DFT results

Crystal & System & Functional & Remark & Frozen-atom removal energy (to take neutral GeCl far away with every atom frozen) [eV] \\
\hline
Si$_{0.5}$Ge$_{0.5}$(100)-(2×1) fully H-terminated on the dimers, with 6.5 Cl per nm² on former H sites & recoil ejection of GeCl from the surface, kick along the outward normal to the group GeCl as a whole, which has 2 Ge-Ge and 1 Ge-Si bonds to the surface and whose Ge lies 2.05 Å below the highest atom, 1.22 nm² cell at 0 K & r2SCAN+rVV10 on r2SCAN geometries & not checked against measurements & 5.34 \\